1. the gas-phase ion-pair formation e⁻ + SiFBr3 → SiFBr2⁺ + Br⁻ + e⁻: r2SCAN-D4//ωB97X-D3(BJ) (remark: not checked against measurements) Eth (thermochemical, 0 K) 8.54 eV
2. gas-phase dissociative electron attachment e⁻ + SiH2(NHMe2) → SiH(NHMe2)⁻ (as loosely held pieces) + H: r2SCAN-D4//ωB97X-D3(BJ) (remark: not checked against measurements) Eth (thermochemical, 0 K) 2.87 eV